formula & method & remark & TS enthalpy at 298 K relative to separated reactants (singlet pathway, step 1 of 2) [kJ mol⁻¹] \\
\hline
gas-phase formation of Ti(CH3)3Cl and Al(CH3)2Cl from Ti(CH3)2Cl2 and Al(CH3)3 via ligand exchange & r2SCAN-D4//ωB97X-D3(BJ) & not checked against measurements; a lower saddle may exist & -26.8 \\